DFT results

| Crystal | Space group | System | Method | Result |
|---|---|---|---|---|
| ordered In0.25Ga0.75Se | Cm | sheet, thickness 1 layer | r2SCAN+D3(BJ) | cleaving energy 0.26 J/m^2 |
| ordered GeS0.5Te0.5 | Pmc2_1 | - | r2SCAN+rVV10 | V/N 24.9 Å^3/atom |